We ran r2SCAN meta-GGA on LaAgAl3 (space group Cmcm) and found that its electrons per atom (filled shells, Al 3p) is 2.2 and its band centre from the Fermi level (filled shells, Al 3p) is -2.96 eV.
When C14H28N2O8 (space group P-1) is calculated with r2SCAN+rVV10, the electrons per atom (filled shells, C 2p) is 2.7, the band centre from the valence band top (filled shells, C 2p) is -4.86 eV, the electrons per atom (filled shells, H 1s) is 0.7, the band centre from the valence band top (filled shells, H 1s) is -5.16 eV, the electrons per atom (filled shells, O 2p) is 4.7 and the band centre from the valence band top (filled shells, O 2p) is -2.91 eV.